Calculated properties

When LiTlPuCl5 (space group C2/c) is calculated with r²SCAN+rVV10, the absolute value of the spin moment μ_S at the Pu site (SOC included) is 4.55 μB and the net spin magnetic moment including spin–orbit interaction is 4.86 μB per formula unit.